layered perovskite RuSr2O4 (I4/mmm, No. 139), nitrogen on the oxygen site (next to 1 Ru), 1 out of 20 / r2SCAN+rVV10 / ΔE_sub: 4.19 eV
SnCa2O4 (Pbam, No. 55), tellurium on the tin site, 1 out of 8 / HSE06 / ΔE_sub: 3.30 eV
InY2N (R-3m, No. 166), phosphorus on the nitrogen site, 1 out of 7 / HSE06 / ΔE_sub: 0.59 eV
LiHFeAsO5 (P-1, No. 2), bromine on the oxygen site (site 4 of 5), 1 out of 20 / r²SCAN (remark: not the ground state) / ΔE_sub: 3.06 eV